formula, symmetry, functional, magnetic moment [μB per atom]
CuMgInTe3, P-4, r²SCAN, 0.00